{"compound": "Sr₁₂Ca₄BiAs₃Te₁₀", "space_group": "Pm", "method": "r2SCAN+rVV10", "net spin moment [μB per atom]": 0.0}
{"compound": "Rb₇Ce₄GdS₁₂ (101̄) surface", "space_group": "P2/m", "method": "r2SCAN+rVV10", "surface energy [J/m^2]": 0.5}
{"compound": "Ir₆Pt₂B₈IBr₂", "space_group": "P1̄", "method": "DFT-PBEsol", "formation energy [eV per atom]": -0.2}
{"compound": "CsZr4Si4Te4", "space_group": "Cmmm", "method": "r2SCAN+rVV10", "net spin moment [μB per atom]": 0.0}
{"compound": "SnGe₄O₉ (110) surface", "space_group": "C2", "method": "DFT-r2SCAN", "remark": "may be polar", "surface energy [J/m^2]": 1.0}
{"compound": "Sr₂(AsO₄)Cl", "space_group": "Cmce", "method": "DFT-r2SCAN", "modulus of rigidity [GPa]": 33, "Young's modulus E [GPa]": 83}
{"compound": "HfMnIr₂", "space_group": "Fm3̄m", "system": "pair: Hf Mn", "method": "PET-OMATPES, in a cluster expansion on structures that the potential relaxed and DFT didn't", "order–disorder Tc (MLIP cluster expansion) [K]": 1250, "T for full site disorder (MLIP-based CE) [K]": 1320, "antisite concentration at 1000 K from a cluster expansion fitted to a machine-learned potential [%]": 3.4, "E_ord (MLIP-CE) [meV per atom]": 47}
{"compound": "LiCaPr5C2Br10", "space_group": "Cm", "method": "DFT-r2SCAN", "modulus of rigidity [GPa]": 14, "Young's modulus E [GPa]": 36}